a-InGaZnO (In:Ga:Zn = 2:1:3) with one O atom replaced by N (4-fold O site, pre-defect distances 1.94/1.97 Å to Zn and 2.12/2.27 Å to In) was studied in hybrid DFT (HSE06) (remark: a learned potential made the glass; not checked against measurements, and a related check on crystals missed; a single hole may be bound too weakly; one site in one model), where its transition level below conduction band (+1/0) equals 0.76 eV, its transition level below conduction band (0/-1) equals 0.81 eV, its transition level above valence band (+1/0) equals 1.46 eV and its transition level above valence band (0/-1) equals 1.42 eV.
Bis(2,4-dimethylpentadienyl)ruthenium adsorbed on a full inhibitor layer of (dimethylamino)trimethylsilane (bound by SiMe3(NMe2) → SiC5H14N* + ½ H2; 1.9 per nm²) on clean ruthenium (0001) surface (supercell area of 1.57 nm²) was studied in transition-state theory on optB88-vdW//r²SCAN+rVV10 (remark: not checked against measurements; with estimated vibrations), where its log10 of the rate constant of molecular desorption in s⁻¹ (150 °C) equals 12.8.
A Si atom (bonded to 1 H at 1.46 Å and 3 O at 1.61 to 1.62 Å; 1.2 Å into the amorphous SiO2 from the interface) in a stack of SiO2 on Si(111) (model 2) was studied in PBEsol ΔSCF on HSE06 geometries (remark: atoms' shifts narrowly missed their lab check; one small model of the interface; the frozen core made Si's shifts 12% too large in test molecules; includes this model's interface dipole), where its core-level Si 2p binding-energy shift (relative to the mean line inside the Si) equals 2.59 eV, its initial-state part of the Si 2p shift (relative to the mean line inside the Si) equals 0.77 eV and its final-state (screening) part of the Si 2p shift (relative to the mean line inside the Si) equals 1.82 eV.
the reaction CH3CCH2* → CH2CCH2* + H* on Ni/Si-terminated NiSi(111) was studied in r²SCAN+rVV10//rev-vdW-DF2 (remark: the same calculation in rev-vdW-DF2 missed its lab check), where its activation barrier from the adsorbed reactant equals 1.67 eV.
a T-phase (P42/nmc) Hf$_{0.5}$Zr$_{0.5}$O$_{2}$ (001) film with 6 layers of metal ions and vacuum on both sides (indexing cell: 3.6 × 3.6 × 5.2 Å, cation order: alternating Hf/Zr planes, HF coverage: 2 per 26 Å² cell on each face) was studied in r²SCAN+rVV10 (remark: not checked against measurements; it may have no barrier to the lower form; only metastable), where its mean bond length of F bound to 2 cations (at the surface) equals 2.14 Å, its mean Bader charge of F bound to 2 cations (at the surface) equals -0.78 e, its mean bond length of O bound to 2 cations (at the surface) equals 1.98 Å, its mean Bader charge of O bound to 2 cations (at the surface) equals -1.22 e, its mean bond length of OH bound to 2 cations (at the surface) equals 2.13 Å and its mean Bader charge of OH bound to 2 cations (at the surface) equals -0.64 e.
The reaction C3H9OSi* + H* → C3H10OSi at a full inhibitor layer of (dimethylamino)trimethylsilane (bound by SiMe3(NMe2) + H* → SiC3H9* + C2H7N; 2.8 per nm²) on OH-terminated amorphous SiO$_{2}$ (4.1 OH nm⁻²) (supercell area of 1.45 nm²) was studied in r²SCAN+rVV10 (remark: this method missed its lab check on layers' densities and losses; one patch of a glass that a learned potential made; the slab has a lower form), where its reaction energy (to the adsorbed products) equals 1.48 eV, its reaction energy (to the separated products) equals 2.16 eV and its desorption energy of the gaseous product equals 0.68 eV.
BuSH adsorbed on bare Cu2O(111) (undissociated, 0.81 molecules/nm²) was studied in ωB97M-V//r²SCAN+rVV10 (remark: not checked against measurements), where its adsorption energy (negative if bound) equals -1.89 eV.
single Pd atom on free-standing ML 1H-WSe$_{2}$ with an in-plane Se divacancy, both vacancies in the top face at adjacent sites (at the saddle point for penetration through the sheet) was studied in r²SCAN+rVV10, where its deformation energy of the sheet equals 4.37 eV.
Within RPBE//rev-vdW-DF2, the reaction CHNH* → CNH* + H* on Co(0001) is found to have an activation barrier from the adsorbed reactant of 0.72 eV.
an in-plane Te divacancy in free-standing monolayer GaTe was studied in r²SCAN+rVV10 (remark: such values missed their lab check), where its transition level above valence band (-1/-2) equals 1.80 eV, its transition level below conduction band (-1/-2) equals 0.04 eV and its transition level relative to the vacuum level (-1/-2) equals -3.73 eV.
Within DFT (r2SCAN), an As dangling bond (backed by one Al, one Ga and one In) with S in place of the As near the interface of Al2O3 on As-terminated In0.5Ga0.5As(001) (in In$_{0.5}$Ga$_{0.5}$As, 0.8 Å from the lower As-terminated In$_{0.5}$Ga$_{0.5}$As(001)/Al$_{2}$O$_{3}$ interface (no. 2)) (remark: one site in one model; the defect moves or rebonds away from this site; not checked against measurements) is found to have a passivation reaction energy (negative if exothermic) exchanging atoms with orthorhombic S8 and grey As (Fermi level at mid-gap of In0.5Ga0.5As) of -1.11 eV.
Within LAK + Boltzmann transport with a constant relaxation time, cubic antiperovskite AlLa$_{3}$N (after r2SCAN structural relaxation) (remark: the same calculation in r2SCAN missed its lab check on Hall coefficients for a constant mean free path; without dispersion, so weakly bound layers or chains may lie too far apart) is found to have an ordinary weak-field Hall coefficient at 295 K (negative if electron-like) of -5.37 ×10⁻¹⁰ m³/C.
the cyclo[CCCHCHCCHCHCH] surface species on rhodium (111) was studied in rev-vdW-DF2 (remark: this method missed its lab check), where its formation energy (against CH4(g) and H2(g)) equals 7.96 eV.
Within rev-vdW-DF2//PBE0-D3(BJ), the gas-phase reaction RuOF → RuF + O (remark: not checked against measurements; a ground state's spin is unsure; spin-orbit coupling is treated only roughly) is found to have a reaction enthalpy at 298 K of 621.1 kJ/mol.
Within B3LYP-D4/C-PCM, the second intermediate in the aqueous cleavage of the Si-O bond of Si(OH)F2-OSiH3 (a cluster model of SiO2) by H2SO4 (3 further explicit waters, etchant at 1 mol/L, its parts already together, associative path; at this point: adduct) is found to have a Si-O distance (bond to the leaving group) of 1.910 Å.
Within vdW-DF2, W(CO)$_{6}$ on unpassivated NiAl(110) (coverage 1.08 per nm², reacted: split into WC5O5 (on Al and Ni) and CO (on Ni), 1 W-C bond opened) (remark: the same calculation in r2SCAN+rVV10 missed its lab check; other products may be lower) is found to have a reactive adsorption energy from the gas (negative if exothermic) of -0.48 eV.